r²SCAN on HSE06 geometries predicts that Sn(Ga)–V(Ga) in GaAs (gallium(III) arsenide) (charge -1, spin 1/2, about C1 symmetry, nucleus: As with 3 Ga at 2.42 to 2.45 Å, 3.66 Å from the atom with the most spin) (remark: probably depends on the cell's size; sensitive to the k-mesh; the isotropic part lacks core polarization; in a test radical the isotropic part was over 25% off the all-electron value) has a Fermi contact hyperfine constant of ⁷⁵As of 86.5 MHz and a ⁷⁵As anisotropic HFCC (A∥ − A_iso)/2 of 15.1 MHz.

HSE06 on r²SCAN+rVV10 geometries gives wurtzite GaN with Mg on 6.25% of the cation sites and W on 2.08% of the cation sites (stress-free, one quasi-random Ga44Mg3WN48 cell, uniform polarization reversal through the layered hexagonal structure) (remark: not checked against measurements) a polarization reversal barrier of 415.6 meV per formula unit.

LAK on r²SCAN geometries predicts that a Ga atom (bonded to 4 O; 3.62 Å from the defect) at interstitial H (charge -1; as H on metal; nearest metals Ga at 1.7 Å, Zn at 1.7 Å, Ga at 2.5 Å, In at 3.5 Å and In at 3.6 Å) in amorphous In-Ga-Zn oxide (In:Ga:Zn = 2:3:1) (remark: such values missed their lab check; a learned potential made the glass; usually not the lowest form at this charge; includes a lasting rearrangement of the glass; the sign means little, as η is near 1) has a ⁷¹Ga quadrupolar coupling constant C_Q of -23.4 MHz.

rev-vdW-DF2 gives the band of the scissor of CH2 bonded to C and Ir (one mode per cell) at the reacting site before the step ZnEt* → Zn* + Et* (earlier: ZnEt2 dissociates at its bond to Et) on Ir(111) with no preadsorbed species (A_cell = 1.0 nm²) (remark: such values missed their lab check in r2SCAN+rVV10) a harmonic normal-mode frequency of 1384 cm-1.

transition-state theory on r²SCAN+rVV10 predicts that the reaction Ga-O + NH3 → Ga-NH2 + H-O of one molecule with one Ga-O bond in Ga2O3 in non-crystalline form (representative scissile bond of 1.88 Å, attacked Ga center 4-fold coordinated by O, departing O 3-fold by Ga, angled 123° and 136° from that bond) (remark: not checked against measurements; a learned potential made the glass; other bonds change too; may be several orders of magnitude too high; the search is unsure in glasses with a metal; includes the molecule's move from another atom, where it may react more easily; the attacked bond doesn't fully break; no tunnelling or back reaction) has a log10(k/s⁻¹) at 25 °C, with the molecule already next to the bond of -9.9.

DD-PBE0 on HSE06 geometries predicts that Ge on Al's site next to N on O's site in alpha-Al2O3 (R-3c) (charge -1, spin 1/2, about C1 symmetry, nucleus: O with 3 Al at 1.81 to 1.94 Å and 1 Ge at 2.20 Å, 2.2 Å from the atom with the most spin) (remark: this charge is never the stable one) has a ¹⁷O A_iso of -48.2 MHz, an anisotropic ¹⁷O hyperfine coupling constant b (A∥ = a + 2b) of -8.58 MHz, a ¹⁷O quadrupole coupling constant of 2.15 MHz and a net spin within the atom's Voronoi cell of 0.054 electrons.

transition-state theory with Eckart tunneling on CCSD(T)//ωB97X-D3(BJ) gives the bimolecular gas-phase exchange InHCl2 + SiH4 → InH2Cl + SiH3Cl (remark: not checked against measurements; its basis overbinds saddles with such heavy atoms, so the barrier is probably too low) a decadic logarithm of the reaction rate constant in cm³ per molecule per second at 100 °C in the high-pressure limit of -24.7, a decadic logarithm of the reaction rate constant in cm³ per molecule per second at 200 °C in the high-pressure limit of -22.3, a decadic logarithm of the reaction rate constant in cm³ per molecule per second at 300 °C in the high-pressure limit of -20.6 and a decadic logarithm of the reaction rate constant in cm³ per molecule per second at 400 °C in the high-pressure limit of -19.5.

GGA-PBEsol gives a Sn monomer at a close-packed step on Rh(100) a minimum Rh distance at the step's foot of 2.70 Å, a q_B at the foot of the step of 0.54 e and a magnitude of the Hirshfeld spin moment at the step's foot of 0.00 μB.

HSE gives H(i) in GaP (gallium(III) phosphide) (net spin moment: 0 μB for charge +1, 1 μB for charge 0, metastable defect configuration for charge 0) (remark: one charge is never the lowest (negative U); such values missed their lab check) a FWHM at 0 K of the luminescence from electron capture by a centre of charge +1 of 0.10 eV and a luminescence band width at 0 K for capture of a hole by the defect with charge 0 of 0.24 eV.

ωB97M-V/SMD//B3LYP-D4 gives the aqueous cleavage of the Si-O bond of Si(CH3)2-O in the ring Si(CH3)2O(SiH2O)3 (a cluster model of a low-k organosilicate) by acid hydrolysis with H3O⁺ (plus 3 explicit H2O, etchant conc. 1 M, proceeding associatively) (remark: this method missed its lab check; probably too high, as the hydronium must stay beside the bond) a ΔG‡ at 25 °C (maximum rise in G from the reactants or any prior minimum) of 100.1 kJ/mol, a common logarithm of the transition-state theory (TST) rate per bond per second in 1 molar etchant at 25 °C of -4.7 and a log10 k_Eyring (second order, per bond, k in L mol⁻¹ s⁻¹, dilute limit, 25 °C) of -4.7.

RPBE//rev-vdW-DF2 predicts that the reaction Ta((CH3)3CN)(N(CH3)2)2N* + H* → Ta((CH3)3CN)(N(CH3)2)N* + HN(CH3)2* on N-terminated ε-TaN(10-11) (remark: this method puts whole depositions too far uphill) has a Δ_rE for separately adsorbed species of 0.04 eV.

LAK on r²SCAN geometries gives an O atom (bonded to 1 In and 2 Ga at 1.89 to 2.18 Å) in amorphous 3:2:1 indium-gallium-zinc oxide (defect-free quenched configuration #6) (remark: such values missed their lab check; a learned potential made the glass) a NQCC C_Q for ¹⁷O of 4.07 MHz.

RPBE//rev-vdW-DF2 predicts that MoHCp(CO)3 adsorbed on Mo(110) precovered with 9.1 CO per nm² (lateral cell area: 1.75 nm²) (remark: the same calculation in rev-vdW-DF2 missed its lab check on clean surfaces; an adsorbed state may be short-lived; it may split as it lands) has a change in adsorption energy relative to the clean surface (positive = weaker binding) of 2.30 eV.

r²SCAN with a full core hole gives an O atom (neighbours Ga at 1.91 Å (which has 4 O), Ga at 1.94 Å (5 O), Zn at 2.01 Å (4 O)) in amorphous 1:3:2 indium-gallium-zinc oxide (melt-quench model no. 8, without defects, 1 eV smearing, energy calibration from the experimental ZnO peak position) (remark: not checked against measurements; a learned potential made the glass) an O K-edge absorption intensity at the top of peak 1 of 4 (as a cross section) of 1.12 Mb, a X-ray absorption cross-section σ at the 2nd of 4 O K-edge peaks of 0.87 Mb, an oxygen K-edge X-ray absorption cross section at peak 3 of 4 of 0.69 Mb and an absolute height of the 4th of 4 oxygen K-edge XAS peaks of 0.33 Mb.

harmonic transition-state theory on rev-vdW-DF2 gives SiH3CH3_ad → CH3_ad + SiH3_ad on NiSi(010) (Ni/Si-term., b < a < c) (remark: this method missed its lab check on barriers) a 200 °C forward rate constant, log10(k/s⁻¹) of 3.0, a 300 °C forward rate constant, log10(k/s⁻¹) of 4.6, a 400 °C forward rate constant, log10(k/s⁻¹) of 5.8 and a reactive sticking coefficient at 300 °C (log10) of -4.4.

r²SCAN ΔSCF on r²SCAN+rVV10 geometries gives a surface Hf atom (bonded to 3 O and 4 F, and to O of the adsorbate; 2.1 Å below the adsorbate-free surface's top heavy atom) beside intact adsorbed CoCp(CO)2 on fluorinated monoclinic HfO2(-111), with 18.3 F per nm² (coverage 0.76 per nm²) (remark: its lab check passed, but had no case like this; the surface is metastable, as it has a lower form; a bond of the surface opens; less sure for a transition metal in a compound) a Hf 4f7/2 CLS in the initial-state approximation, relative to the substrate peak of 0.74 eV.